Calculated properties

According to LDA+SOC, AgCrS₂ (R3m, No. 160) (spins ferromagnetic) has a net magnetic moment μ of 0.75 μB per atom.
At the SevenNet-0 (machine-learned potential) level, Na₂PO₈I (P3, No. 143) shows a ΔHf of -1.10 eV atom⁻¹.
At the PBE level, ordered PbZr₀.₅Ti₀.₅O₃ (Pmm2, No. 25) shows a volume per atom of 14.3 Å³/atom.
According to rev-vdW-DF2, fergusonite YNbO₄ (+2.25% uniaxial strain along [001]) (remark: doubtful) has an effective mass of electrons of 1.43 mₑ.